Simulation summary

- Pt6CrNb (P-6m2): HSE06 theoretical VBM–CBM gap 0.00 eV
- Re4Ti3Si (Pmmm): PET-OMat-S (machine-learned potential) bulk elastic modulus 236 GPa
- U4Te3O4 (I4/mmm), +1.5% uniaxial strain along [001]: PBEsol average volume per atom 19.0 Å³/atom
- Li3GaH6 (C2/m): PET-OMat-S (machine-learned potential) bulk elastic modulus 37 GPa
- Pd5Zr3 (P4/mmm), [110] axis strained uniaxially by +1.5%: PET-OMat-S (machine-learned potential) E(ε) − E(0) 2.387 meV per atom, σ (uniaxial, tension positive) 2.862 GPa
- carbon dioxide phase III, P = 6 GPa: rVV10 electron effective mass m* 1.21 m_e
- Bi2PbSr (P4/mmm): PET-OMAD-S (machine-learned potential) lowest zone-center optical phonon frequency (negative if imaginary) 43.30 cm^-1
- Xe (Im-3m): TASK electron effective mass m* 0.46 m_e